Simulation summary

| crystal | case | theory | remark | log10 of the first-order rate constant for reaction of the adsorbed species, in s⁻¹, at 250 °C |
|---|---|---|---|---|
| clean Ru(0001) surface | reaction Ru(dmbd)(CO)3 → C9H9O3Ru* + H* (by C-H scission; Ru(dmbd)(CO)3 = tricarbonyl(2,3-dimethylbutadiene)ruthenium) at a full inhibitor layer of 3-hexyne (bound by hexyne → C6H9* + ½ H2; 3.2 per nm²), 10 Pa gas pressure, 1.57 nm² cell | transition-state theory on rev-vdW-DF2//r2SCAN+rVV10 | not checked against measurements; the inhibitors move aside, over an unknown barrier; with estimated vibrations | -8.5 |
| methyl-terminated amorphous SiO2 (model SiOCH, 2.8 Si-CH3 nm⁻² and 1.4 OH nm⁻²) with MoOF4 chemisorbed via O-H* + MoOF4 → O-MoOF3* + HF | reaction MoOF3* + H2 → MoHF3(OH)*, 10 Pa gas pressure, 1.45 nm² cell | transition-state theory on HSE06-D3(BJ)//r2SCAN+rVV10 | not checked against measurements; one patch of a glass that a learned potential made; the adsorbed and transition states count from slightly different forms of the surface; the reference surface relaxed to a lower form; the slab may have a lower form; with estimated vibrations | -10.1 |